DFT (PBE) predicts that Li$_8$TeO$_3$ in Pm$\bar{3}$m, no. 221 (remark: doubtful: the cell and its end members may not have kept one structure) has a mixing enthalpy with respect to Fm$\bar{3}$m Li$_2$O and Fm$\bar{3}$m Li$_2$Te of 285.3 meV/atom.